DFT results

formula	space group	system	functional	remark	result
a-In-Ga-O (cation ratio In:Ga = 2:1)	-	O atom (bonded to 4 In; 3.79 Å from the defect) at interstitial H (charge +1; as a hydroxyl; nearest metals In at 2.5 Å, In at 2.6 Å, In at 2.7 Å, In at 2.7 Å and Ga at 3.2 Å)	r2SCAN meta-GGA	such values missed their lab check; a learned potential made the glass	¹⁷O C_Q 2.16 MHz; quadrupolar asymmetry 0.51
Ta$_{2}$N	P-31m, #162	S trapped at a vacancy of Ta, S next to 5 Ta and 1 N, host N displaced off the lattice sites, including the vacancy's formation, S taken from S2 gas, removed Ta referred to the pure element	PBEsol on rescaled r2SCAN geometries	not checked against measurements	solution energy E$_{sol}$ excluding zero-point energy 1.58 eV; zero-point-corrected dissolution energy (zero-point term from r²SCAN) 1.62 eV
bixbyite In$_{2}$O$_{3}$	Ia-3, #206	Mo$_\text{In}$-Mg$_\text{In}$ pair, in its lowest form at each charge	HSE06 hybrid DFT	the supercell may bias an open shell's anisotropy; not checked against measurements	thermodynamic transition level ε(+2/+1) relative to the valence band maximum at a hydrostatic volumetric strain of -1.5% 1.917 eV; thermodynamic transition level ε(+2/+1) relative to the valence band maximum at a hydrostatic volumetric strain of +1.5% 1.989 eV; E$_{v}$-referenced +2/+1 charge-state transition energy at -2% biaxial strain in the (001) plane, most favourable orientation 1.866 eV; E$_{v}$-referenced +2/+1 charge-state transition energy at +2% biaxial strain in the (001) plane, most favourable orientation 1.954 eV; (+2/+1) charge transition level above the VBM at -1% strain under uniaxial stress along [110], most favorable defect orientation 1.936 eV; (+2/+1) charge transition level above the VBM at +1% strain under uniaxial stress along [110], most favorable defect orientation 1.944 eV
4H-SiC(0001), with one H on each top Si atom, after replacing 6.1 H per nm² by Br	-	0.98 nm² cell	r2SCAN+rVV10	from a provisional projection; on the hexagonally stacked one of this polytype's two terraces	average Br–Si ICOHP of added Br bonded to 1 Si -6.60 eV; mean Br-Si bond order (ICOBI) for added Br bonded to 1 Si 0.89
clean Ir(111) single-crystal surface	-	ordered monolayer of the carboxylic acid C12H22O2 (R-COOH → RCOO* + ½ H2, R = undec-10-enyl), 3.93 molecules per nm², 1 per cell	optB88-vdW on rev-vdW-DF2 geometries	this kind of calculation missed its lab check; such changes were mostly too negative; noisy by about 0.05 eV	change in work function after coating (Δφ) -1.74 eV
amorphous In-Ga-Zn-O (In:Ga:Zn = 2:1:3)	-	Zn atom (bonded to 4 O at 1.98 to 2.06 Å), defect-free, quenched sample 3	LAK on r2SCAN geometries	such values missed their lab check; a learned potential made the glass	C_Q(⁶⁷Zn) -19.4 MHz
Ru	P6$_{3}$/mmc, #194	ordered alloy with Ta on 1 of 16 Ru sites, neutral Ru15Ta cell of symmetry P-6m2, in tension along [0001], other stresses relaxed	r2SCAN meta-GGA	run without spin, though a magnetic state lies lower at the highest stress	ΔV/V$_{0}$ at 11.2% tensile strain 6.7 %; ΔV/V$_{0}$ at 12.5% tensile strain 7.3 %; ΔV/V$_{0}$ at 15% tensile strain 8.6 %
CaF2	Fm-3m	Au on Ca's site	DD-RSH-CAM	-	nearest-neighbour Au–F distance, charge state +3 1.85 Å; Δr(Au) from the lattice site, q = +3 0.00 Å; nearest-neighbour Au–F distance, charge state +2 1.89 Å; Δr(Au) from the lattice site, q = +2 0.01 Å; nearest-neighbour Au–F distance, charge state +1 1.91 Å; Δr(Au) from the lattice site, q = +1 0.01 Å
amorphous In-Ga-Zn-O (In:Ga:Zn = 1:3:2)	-	O atom (of a hydroxyl; neighbours Zn at 1.96 Å (which has 5 O), Zn at 2.03 Å (4 O), In at 2.56 Å (4 O); H at 0.974 Å; 0.97 Å from the defect) at interstitial H (charge -1; as a hydroxyl; nearest metals Zn at 2.4 Å, Zn at 2.4 Å, Zn at 2.4 Å, Ga at 2.6 Å and In at 2.7 Å)	LAK on r2SCAN geometries	such values missed their lab check; a learned potential made the glass; metals trap two of the electrons, and in HSE06 such forms are almost never as stable as charge +1; includes a lasting rearrangement of the glass	¹⁷O C_Q -6.73 MHz; quadrupolar asymmetry 0.58
zinc-blende GaAs	F-43m, #216	H$_\text{i}$-v$_\text{Ga}$ pair, in its lowest form at each charge	r2SCAN meta-GGA	the spin is unsure	E(0/-1) - E$_{VBM}$ 0.12 eV; ∂(ε(0/-1) − E$_{VBM}$)/∂P -9 meV/GPa; pressure dependence of the (0/-1) level depth below E$_{C}$, d(E$_{C}$ − E$_{T}$)/dP 120 meV/GPa
2D PbSnS$_{2}$ (SnS prototype), top Sn+S, bottom Pb+S	-	in a form with no polar shift, on the polar form's lattice	GGA-PBEsol	not checked against measurements	energy measured from that of the polar phase 2.97 meV per 4-atom cell
Cl at the coincidence interface of Ru(0001) with O-terminated α-quartz SiO2(0001)	-	one solute atom per 0.82 nm², matched at 13:4 surface cells, rotated by 13.9°, SiO2 strained by -0.9% and -0.9%	r2SCAN meta-GGA	not checked against measurements; an idealized interface, with no sites tried inside the SiO2; a lower, rearranged form isn't counted; may depend strongly on the coverage; the fracture surfaces are metastable; the bare oxygen-rich face may have a lower form	free-surface segregation energy of a substitutional solute in ruthenium, segregated to the Ru fracture surface (negative if bound) -6.38 eV
porous organosilicate glass (SiCOH) with two methyl groups to three Si (modelled as Si27C18O45H54)	-	reaction Si-CH3 + CH3OH → Si-OCH3 + CH4 of one molecule with one Si-CH3 bond, mean over 3 typical bonds	PBE0-D3(BJ) on r2SCAN+rVV10 geometries	barely checked against measurements; the glass is a bond-switching model; probably about 0.2 eV too low, to judge by coupled cluster on molecules	relative TS energy ΔE$_{TS}$ (w.r.t. the gas-phase reactant and guest-free glass) 1.77 eV; activation energy relative to the molecule's lowest-energy state next to the bond 2.26 eV
wurtzite-structure AlN with 6.25% anion-site occupancy by oxygen and 2.08% charge-compensating metal-site vacancies	-	(0001) film at -3% biaxial strain, Al47N45O3 cell, uniform polarization reversal through the layered hexagonal structure	HSE06 on r2SCAN+rVV10 geometries	not checked against measurements	switching barrier E$_{b}$ 650.1 meV per formula unit
Ge(001)-2×1 surface without adsorbates	-	band of the scissor of BH2 bonded to two Ge (one mode per cell) at the reacting site after the step BH3(g) → BH2* + H* (at the two atoms of one dimer (bare Ge and bare Ge)), 2.6 nm² cell	rev-vdW-DF2	other bonds also changed, which the equation doesn't show; the product may have lower forms	band position (harmonic approximation) 1037 cm⁻¹
bilayer Ga$_{2}$Te$_{3}$ in the α-In$_{2}$Se$_{3}$ structure with oppositely polarized layers (octahedral sides inward, AbBcA BaCcB stacking)	-	sites lettered from the bottom, anions in capitals	optB86b-vdW	not checked against measurements; rough, as the gap is nearly or fully closed; a layer's own planes slip at some shifts, so it may keep its form only by symmetry	E$_{v}$ vs. top-surface vacuum level -4.447 eV; conduction band edge E$_{c}$ relative to the vacuum level on the upper side -4.469 eV
the gas-phase ligand exchange ReCl5 + BH3 → ReHCl4 + BH2Cl	-	-	PBE0-D3(BJ)//ωB97X-D3(BJ) (ωB97X-V for some structures)	not checked against measurements; strong spin-orbit coupling is left out	relative enthalpy of the triplet transition state for step 2 of 2 at 298 K (separated reactants = 0) -42.5 kJ/mol
Ta$_{2}$NiSe$_{7}$	C2/m, #12	r2SCAN structure, axes b < a < c	PBEsol + Boltzmann transport with a constant mean free path	not checked against measurements; without dispersion, so weakly bound layers or chains may lie too far apart	[ρ(B) − ρ(0)]/ρ(0) (orbital, B ⊥ J, mean of three axes, Bλ = 100 T nm) 6.2 %; [ρ(B) − ρ(0)]/ρ(0) (orbital, B ⊥ J, mean of three axes, Bλ = 1000 T nm) 150 %; orbital Δρ$_{∥}$/ρ$_{0}$ averaged over three axes at Bℓ = 100 T·nm 3.1 %; orbital Δρ$_{∥}$/ρ$_{0}$ averaged over three axes at Bℓ = 1000 T·nm 33 %
amorphous HfSiO4	-	reaction Hf-O + H2S → Hf-SH + H-O of one molecule with one Hf-O bond, lowest found in a search over such bonds	r2SCAN on r2SCAN+rVV10 geometries	the same calculation in r2SCAN+rVV10 missed its lab check on reaction energies; a learned potential made the glass; the search is unsure in glasses with a metal; the attacked bond doesn't fully break	ΔE$_{r}$ with respect to the isolated gas molecule and the empty glass host (exothermic if < 0) -0.73 eV
reaction CH$_{3}$* → CH$_{2}$* + H* on Al/Co-terminated CoAl(110) with 7.7 CH$_{3}$ per nm² preadsorbed	-	0.91 nm² cell	harmonic transition-state theory on RPBE//rev-vdW-DF2	-	log10 of the reverse rate constant in s⁻¹ at 300 °C, per site at unit coverages 9.8
CH$_{3}$CH(CH$_{3}$)OH adsorbed on a Rh(111) slab already carrying 2.5 Me-amd per nm²	-	1.57 nm² cell, Me-amd: N,N'-dimethylacetamidinate	RPBE//rev-vdW-DF2	the same calculation in rev-vdW-DF2 missed its lab check on clean surfaces	adsorbate binding energy (negative = attractive) 0.37 eV
p(2×2) asymmetric-dimer phase of bare Si(100)	-	band of the rock of CH3 bonded to C (mixed with the rock of CH3 bonded to N; rock of CH2 bonded to C and N; the higher in wavenumber of 2 such; one mode per cell) at the reacting site after the step Hf(NEtMe)4 → Hf(NEtMe)3* + NEtMe*, 1.2 nm² cell	GGA-PBEsol	the product may have lower forms	band position (harmonic approximation) 1202 cm⁻¹
Si dangling bond back-bonded to two Si and one O near the Al$_{2}$O$_{3}$/Si(001) interface	-	0.6 Å into the Si from interface 2, the lower (001) face of Si against Al2O3, total charge 0, reaction: Si• + HF → Si-F + H	LC-ωPBE	one path at one site in one model; the released atom ends up bonded, not free; an end point may not be fully relaxed; the path dips below its start; not checked against measurements	reaction energy -0.66 eV
hydroxylated (0001) slab of hexagonal La$_{2}$O$_{3}$ (OH coverage: 10.0 nm⁻²)	-	O atom (in C2H3O2; bonded to C, and to La of the surface; accepting an H bond from O; one of 2 alike) of reacted acetic acid (split into C2H3O2 (on La) and H (on O)), coverage 0.83 per nm²	HSE06 ΔSCF on r2SCAN+rVV10 geometries	not checked against measurements; one of several forms of this termination; the surface is metastable, as it has a lower form; other products may be lower; a little less sure, as it converged slowly	O 1s binding energy shift relative to O bonded to C in gas-phase AcOH -2.88 eV